| Crystal | Symmetry | System | Functional | Result |
|---|---|---|---|---|
| Cu4KCl5 | P21 | treated as non-magnetic | r²SCAN | mean atomic volume 22 Å³/atom |
| Mn3Ni2O8 | P4332 | - | r²SCAN+U | mean atomic volume 10 Å³/atom |
| Ru4Ti3B3 | P63mc | - | GGA-PBEsol | D_calc 8.19 g/cm^3; density of states at the Fermi energy 0.77 per eV per atom |
| SnNaCsAs2 | I-4m2 | - | HSE | theoretical E_g 0.4 eV |
| Mg3LuTlS5 | Pmm2 | - | r²SCAN+rVV10 | shear modulus 39 GPa; E 97 GPa |
| In4Pd2Y5 | Pbam | - | r²SCAN | mean atomic volume 24 Å³/atom |
| Ac2Ti3O9 | Cmmm | - | r²SCAN | theoretical E_g 2.5 eV |
| Sc2O6S | I222 | - | PBE0 | formation enthalpy -2.7 eV per atom |
| ZrTh3Sb5 | P63/mcm | - | r²SCAN+rVV10 | theoretical E_g 0.0 eV |
| FeP2O7 | C2 | - | r²SCAN+U | mean atomic volume 12 Å³/atom |
| Cu8Tl3S7 | Pmm2 | - | r²SCAN | D_calc 6.64 g/cm^3; energy relative to competing phases 18 meV/atom; cohesive energy E_c 3.54 eV per atom; density of states at the Fermi energy 0.55 per eV per atom |
| VTa4GeC4 | P3m1 | treated as non-magnetic | r²SCAN | D_calc 12.55 g/cm^3; cohesive energy E_c 7.69 eV per atom; density of states at the Fermi energy 0.40 per eV per atom |